DFT results

Q: What does r2SCAN+rVV10 give for the (310) surface of AuSi (Cmcm)?
A: The E_vac − E_F is 4.54 eV.

Q: What does r2SCAN give for the (101) surface plane of Lu2CoGa4Ge2 (I4/mmm) (non-spin-polarized)?
A: The E_vac − E_F is 4.19 eV.

Task: estimate the r2SCAN result for the (101) surface plane of Ca2Pd3Au4 (Fmmm).
Answer: E_vac − E_F 3.98 eV

Task: estimate the PBEsol result for the (001) surface of TiPd2 (I4/mmm).
Answer: E_vac − E_F 4.75 eV

Task: estimate the r2SCAN result for the (021) surface of Y2Ni4Ga3 (Cmce) (no spin).
Answer: E_vac − E_F 3.37 eV

Q: What does r2SCAN give for the (010) surface plane of AgAsSe (Pnma)?
A: The E_vac − E_F is 5.20 eV.

Q: What does r2SCAN give for the (201) surface plane of ErRhGe (Pnma)?
A: The E_vac − E_F is 3.67 eV.

Q: What does r2SCAN give for the (11-20) surface plane of RbCo2Al9 (P6/mmm) (non-spin-polarized)?
A: The E_vac − E_F is 3.89 eV.